tetragonal Bi2Cs2Lu2S (I4/mmm, no. 139), +0.8% strain applied along the [100] axis / HSE06 / D(E) averaged from about 0.2 eV below to about 0.2 eV above EF 0.198 states/eV per atom
monoclinic Al2Ni (C2/m, no. 12), biaxial ε∥ = -1.5%, (100) plane / PBEsol / D(E) averaged from about 0.2 eV below to about 0.2 eV above EF 0.443 states/eV per atom / E_strain 4.493 meV per atom / average in-plane normal stress (+ tensile, − compressive) -3.375 GPa
tetragonal Pd6TaZn (P4/mmm, no. 123), at a pressure of 12 GPa / MS-B86bl (remark: doubtful) / D(E) averaged from about 0.2 eV below to about 0.2 eV above EF 0.418 states/eV per atom
Rh5Cu3 (Cmmm), on the lattice of Pt5Cu3 / GAM / D(E) averaged from about 0.2 eV below to about 0.2 eV above EF 1.696 states/eV per atom
Ag5Pd3Al (Imm2), +2.4% biaxial strain in the (010) plane / optB88-vdW / D(E) averaged from about 0.2 eV below to about 0.2 eV above EF 0.295 states/eV per atom
trigonal CdCuO4Zn2 (P3m1, no. 156) / r2SCAN / D(E) averaged from about 0.2 eV below to about 0.2 eV above EF 0.192 states/eV per atom / spin polarization near EF -96.36 % / largest single-site spin moment (m_max) 0.633 μ_B
hexagonal Cu3Sn (P63/mmc, no. 194), biaxial ε∥ = -1.2%, (11-20) plane / r2SCAN (remark: doubtful) / D(E) averaged from about 0.2 eV below to about 0.2 eV above EF 0.273 states/eV per atom
monoclinic AuCuNiSr (Pm, no. 6), biaxial ε∥ = +1%, (100) plane / LDA / D(E) averaged from about 0.2 eV below to about 0.2 eV above EF 0.481 states/eV per atom / E_strain 1.577 meV per atom / average in-plane normal stress (+ tensile, − compressive) 1.215 GPa